Within HSE06 hybrid DFT, a sheet of WSSe (two layers, turned 180°, Se over a hollow) is found to have a theoretical band gap E_g of 1.64 eV. Within HSE06 hybrid DFT, TiPtSi in No. 216 is found to have a theoretical band gap E_g of 1.73 eV. Within GW (G₀W₀@PBE), NaLiNb2O6 in R3 (1 + 1 superlattice) is found to have a theoretical band gap E_g of 4.78 eV. cubic caesium tin bromide in No. 221 was studied in DFT (PBEsol), where its theoretical band gap E_g equals 0.18 eV.